According to r²SCAN on HSE06 geometries, the O-O pair (O(N)–O(N)) in h-boron nitride (P6_3/mmc) (at the measured lattice, charge -1, spin 1/2, about C1 symmetry, nucleus: B with 2 N at 1.45 to 1.48 Å and 1 B at 1.63 Å, 1.63 Å from the atom with the most spin) (remark: in a test radical the isotropic part was over 25% off the all-electron value) has an a_iso(¹¹B) of 16.0 MHz and a b(¹¹B) (A∥ = a + 2b) of 17.5 MHz. At the r²SCAN on HSE06 geometries level, the B-Mg pair (B(Si)–Mg(Si)) in beta-silicon nitride (charge -2, spin 1/2, about Cs symmetry, nucleus: B with 4 N at 1.56 to 1.63 Å, part of the defect, 1.56 Å from the atom with the most spin) (remark: in a test radical the isotropic part was over 25% off the all-electron value) shows an a_iso(¹¹B) of -24.5 MHz and a b(¹¹B) (A∥ = a + 2b) of 2.31 MHz. According to PBEsol on HSE06 geometries, the B-O pair (B(Si)–O(N)) in sinoite (disilicon dinitride oxide) (charge -1, spin 1/2, about C1 symmetry, nucleus: B with 1 O at 1.44 Å, 2 N at 1.54 Å and 1 Si at 2.27 Å, part of the defect and with the most spin) (remark: this charge is never the stable one) has an a_iso(¹¹B) of 108 MHz, a b(¹¹B) (A∥ = a + 2b) of 30.7 MHz, a ¹¹B quadrupolar coupling constant CQ of -0.30 MHz and a spin-up minus spin-down electron count in the atom's Voronoi cell of 0.457 electrons.